Computed values

Q: What does r2SCAN+rVV10 give for Cu2ReCl6 (P321)?
A: The volume is 21.6 Å³ per atom.

Q: What does r2SCAN give for ZrFeCo (Imma)?
A: The net moment is 0.93 μB per atom.